{"compound": "BaZn7O8", "space_group": "#156", "method": "r²SCAN", "remark": "doubtful", "direction-averaged hole mass m_h (harmonic mean) [mₑ]": 3.949}
{"compound": "cubic TlBr", "space_group": "#221", "method": "GLLB-SC", "direction-averaged hole mass m_h (harmonic mean) [mₑ]": 0.485, "expt.": "hole mass 0.7 m_e (cubic, polaron)"}
{"compound": "Rb3K2LiAs2", "space_group": "R-3m", "system": "on the lattice of Rb3K2LiSb2", "method": "TASK", "remark": "doubtful", "direction-averaged hole mass m_h (harmonic mean) [mₑ]": 4.491}
{"compound": "BaAs2O6", "space_group": "C2/c", "method": "GGA-PBEsol", "remark": "doubtful", "direction-averaged hole mass m_h (harmonic mean) [mₑ]": 1.752}